Simulation summary

SrCaGe in P31m, Zr substituting for Sr, 1 in 9 by optPBE-vdW (remark: doubtful: it includes the strain energy of another functional's geometry) => substitution energy 1.79 eV
K2Na2CuPdS4 in Cm, monoclinic by r2SCAN meta-GGA => volume 22.2 Å³ per atom
SrAuAs in P-6m2, hexagonal, (11-20) facet, 8.8 Å slab by MS-B86bl => electron affinity 3.15 eV
AgNi4Sn in F-43m by r2SCAN meta-GGA => lattice constant a 6.803 Å, density 9.733 g/cm³, mean distance to the nearest neighbour 2.542 Å, mean distance from Ni to its 6 nearest neighbours 2.405 Å
Zr6GeSb2 in P31m, trigonal, neutral Zr-on-Sb antisite defect (ZrSb), relative to the pure elements, supercell of 27 atoms by OFR2 (remark: doubtful: it includes the strain energy of another functional's geometry) => formation energy 3.71 eV
Ba4PtAg2 in P-1, triclinic, neutral Ba vacancy defect (VBa) (next to 3 Ag and 2 Pt), 35-atom supercell by HSE06 hybrid DFT => density of states within about 0.4 eV of the Fermi level 0.517 states/eV per atom
HfVGa in P4/nmm, tetragonal, (100) facet, 5.5 Å slab by DFT-LDA (remark: doubtful: it includes the strain energy of another functional's geometry) => surface energy 2.59 J/m²
Ta4Rh5In in P4/mmm, (101) surface, 8.5 Å film by r2SCAN meta-GGA => density of states within about 0.2 eV of the Fermi level 0.782 states/eV per atom
Fe6ZnInN2 in Fm-3m, cubic, neutral C interstitial defect (C_i), 40-atom supercell by PBEsol+DMFT => largest lasting moment of a d shell in the paramagnet 1.296 μB, largest instantaneous moment of a d shell 2.083 μB
Sc2AsS in R-3m, rhombohedral by DFT (PBEsol) => lowest optical phonon at the zone centre (negative if imaginary) 191.0 cm⁻¹
Ca3EuP2Br2 in Pm by MACE-MPA-0 (machine-learned potential) => formation energy -1.64 eV per atom
BaMoO3 in P6_3/mmc, hexagonal, Sb on the Mo site (SbMo), site fraction 1/8 by DFT (PBEsol) (remark: doubtful: two programs disagree under PBEsol) => substitution energy 3.65 eV
CaScCuS3 in Cmcm, P substituting for S (5-fold site), 1 in 18 by HSE06 hybrid DFT => computed widest gap near the Fermi level 1.641 eV, computed gap between filled and empty levels 0.000 eV
Ba2TiRuO6 in Cmmm, orthorhombic, K on the Ba site (KBa), site fraction 1/6 by r2SCAN meta-GGA => lattice constant a 7.964 Å, lattice constant b 7.970 Å, lattice constant c 3.984 Å, mean distance from the doped site to its 12 nearest neighbours 2.833 Å, change in volume per atom -1.105 %
Nb2CoSi2 in C2/m, monoclinic by r2SCAN+rVV10 => volume 14.0 Å³ per atom
Si7C5Ge2 in Imm2, orthorhombic, Sb on the Ge site (SbGe), site fraction 1/4 by HSE06 hybrid DFT => substitution energy 0.93 eV
NaRhS2 in P-3m1, trigonal, (11-20) facet, 9.0 Å slab by DFT-LDA => electron affinity 4.69 eV
Co2Se2BrCl in P-1 by HSE06 hybrid DFT (remark: doubtful: it includes the strain energy of another functional's geometry) => energy of mixing from CoSeBr and CoSeCl in the C2/m structure 0.428 meV/atom
Y8IrZn2 in C2/m, monoclinic, (110) facet, 14.5 Å slab by DFT (PBEsol) => surface energy 1.11 J/m²
Co8NiB2Si4 in I-42m, tetragonal by HSEsol => density of states within about 0.4 eV of the Fermi level 0.433 states/eV per atom
LaYAl2 in P4/mmm, tetragonal, (110) facet, 15.5 Å slab by DFT-LDA => density of states within about 0.2 eV of the Fermi level 0.547 states/eV per atom
Ge5Si in P2_1/m, monoclinic, (010) facet, film thickness: 6.0 Å, termination: H by PET-MAD-S 1.6 (machine-learned potential) => surface energy relative to the bulk and H2 molecules 0.396 J/m²
InAsF6 in R-3, rhombohedral, (11-20) facet, 7.6 Å slab by HSE06 hybrid DFT => surface energy 0.06 J/m²
MgTi2C in P6_3/mmc, hexagonal by DFT-LDA => density of states within about 0.4 eV of the Fermi level 0.791 states/eV per atom
Y3MnAl3Ge2 in P-62m, hexagonal, (10-10) facet, 6.0 Å slab by r2SCAN meta-GGA (remark: not the ground state) => magnetic moment 0.39 μB per atom
RbNa2Bi in Fm-3m, cubic, (110) facet, 16.9 Å slab by HISS => ionization energy 3.00 eV
Hf3Ni2Si4 in C2/m, Al substituting for Si (3-fold site), 1 in 12 by optB88-vdW => density of states within about 0.4 eV of the Fermi level 0.394 states/eV per atom
InGaP2 in Pmc2_1, orthorhombic, (010) facet, 13.9 Å slab by HSE06 hybrid DFT => ionization energy 5.46 eV
Mg3Cd4ZnO8 in Pmm2, orthorhombic by MACE-MPA-0 (machine-learned potential) => formation energy -1.76 eV per atom
MgIrGe in P-62m, hexagonal, Ga on the Ge site (GaGe) (next to 3 Ir and 6 Mg), site fraction 1/9 by TPSS => density of states within about 0.4 eV of the Fermi level 0.328 states/eV per atom
V3Ir5 in Amm2, orthorhombic by DFT (PBEsol) => volume 13.5 Å³ per atom
Ga4Se3S in C2/m, monoclinic, sheet, 1L by r2SCAN+rVV10 => cleavage energy 0.24 J/m²